Q: What does HSE06 give for BaCaLa2O5 (#71)?
A: The theoretical band gap is 3.8 eV.

Q: What does HISS+SOC give for ScNbSn (P4/nmm)?
A: The density of states within about 0.4 eV of the Fermi level is 0.621 states/eV per atom.

Q: What does r2SCAN give for Pb5Ge4Si3 (P3m1)?
A: The volume is 29 Å³ per atom.

Task: estimate the LDA result for K2TlCl3 (#71).
Answer: lowest optical phonon at the zone centre (negative if imaginary) 48.41 cm⁻¹

Q: What does r2SCAN give for In2GaAl2Sb5 (#160)?
A: The density is 5.060 g/cm³, the mean distance to the nearest neighbour is 2.698 Å, the lattice constant a is 4.468 Å, the lattice constant c is 54.78 Å and the mean distance from the Sb site to its 4 nearest neighbours is 2.738 Å.

Task: estimate the PET-OMat-S (machine-learned potential) result for NbTiSi (I4/mmm).
Answer: bulk modulus 158 GPa

Task: estimate the LAK result for NiPtF6 (R-3).
Answer: net moment 0.2 μB per atom
When it is measured, the saturation moment per atom is 0.136 μB (LiSbF6 type, 4.2 K, magnetization vs 1/H).

Q: What does r2SCAN give for MoRh (#123)?
A: The elastic constant C13 is 196.3 GPa, the elastic constant C33 is 483.0 GPa, the elastic constant C44 is 188.6 GPa, the Poisson's ratio (Hill average) is 0.275, the longitudinal speed of sound in a polycrystal is 6.601 km/s and the transverse speed of sound in a polycrystal is 3.679 km/s.

Q: What does MS-PBEl give for Sc4C2SbAs (#187)?
A: The volume is 17 Å³ per atom.

Q: What does r2SCAN give for K2AcLaTe4 (P2/m)?
A: The mean distance from the Te site to its 6 nearest neighbours is 3.442 Å.

Q: What does r2SCAN give for KMnF2Cl2 (#123)?
A: The net moment is 0.7 μB per atom.

Task: estimate the r2SCAN result for Ba2Sc2AsP (Imma).
Answer: density 3.934 g/cm³, mean distance to the nearest neighbour 2.934 Å, lattice constant a 6.091 Å, lattice constant b 6.097 Å, lattice constant c 21.39 Å and mean distance from As to its 4 nearest neighbours 2.773 Å